Computed values

* LiMg$_3$Ti$_2$B$_{12}$ (#183), compare: mixture: RPBE against the same mixture relaxed again RPBE formation energy with respect to the mixture of competing phases 51 meV per atom
* Li$_2$AuTaTe$_4$ (#111), compare: mixture: RPBE against the same mixture relaxed again RPBE formation energy with respect to the mixture of competing phases -13 meV per atom
* In$_3$S$_4$ (#227), compare: mixture: RPBE against the same mixture relaxed again RPBE formation energy with respect to the mixture of competing phases 64 meV per atom
* Ga2Ge3O9 (Cm), compare: mixture: RPBE against the same mixture relaxed again RPBE formation energy with respect to the mixture of competing phases 16 meV per atom
* Fe2CoNi (Fm-3m), compare: mixture: RPBE against the same mixture relaxed again RPBE formation energy with respect to the mixture of competing phases 87 meV per atom